transition-state theory on optB88-vdW//r²SCAN+rVV10 run on bare W(110), WCl5 adsorbed on a full inhibitor layer of aniline (bound by aniline → C6H6N* + ½ H2; 2.7 per nm²), less one molecule per cell,, 1.48 nm² cell (remark: not checked against measurements; with estimated vibrations) finished: Arrhenius E_a for molecular desorption at 400 °C = 4.40 eV, log10 of the rate coefficient for molecular desorption in s⁻¹ at 250 °C = -24.9, log10 of the rate coefficient for molecular desorption in s⁻¹ at 400 °C = -15.4, log10 of the rate coefficient for molecular desorption in s⁻¹ at 550 °C = -9.4
transition-state theory on ωB97M-V//r²SCAN+rVV10 run on amorphous SiO2 with 4.1 OH/nm², MoO2Cl2 adsorbed on a full inhibitor layer of phenylphosphonic acid (bound by PhPO3H2 + OH* → PC6H6O3* + H2O; 3.4 per nm²), less one molecule per cell,, 1.45 nm² of surface per supercell (remark: not checked against measurements; one patch of a glass that a learned potential made; the slab has a lower form; with estimated vibrations) finished: Arrhenius E_a for molecular desorption at 400 °C = 1.46 eV, log10 of the rate coefficient for molecular desorption in s⁻¹ at 250 °C = 4.0, log10 of the rate coefficient for molecular desorption in s⁻¹ at 400 °C = 7.1, log10 of the rate coefficient for molecular desorption in s⁻¹ at 550 °C = 9.1